First-principles data

## dissociation of adsorbed CH into C* and H* on Ru(10-11)
optB88-vdW//rev-vdW-DF2 results
remark: not checked against measurements
energy change of the surface reaction, each species adsorbed on its own: -0.03 eV